First-principles data

At the r2SCAN+U level, KCr(CO₃)₂ in R-3 shows a K-site Vzz of -3.31 ×10²¹ V/m², an asymmetry parameter of the electric field gradient at K of 0.00, an absolute value of the nuclear quadrupole coupling constant of potassium of 4.82 MHz, a highest zero-field quadrupole resonance frequency of the K nuclei of 2.41 MHz, a Cr-site Vzz of 0.35 ×10²¹ V/m² and an asymmetry parameter of the electric field gradient at Cr of 0.00. According to DFT (r2SCAN), Ca5Zn4Al in P4/mmm has an Al-site Vzz of -0.88 ×10²¹ V/m², an asymmetry parameter of the electric field gradient at Al of 0.00, an absolute value of the nuclear quadrupole coupling constant of aluminum of 3.13 MHz and a highest zero-field quadrupole resonance frequency of the Al nuclei of 0.940 MHz.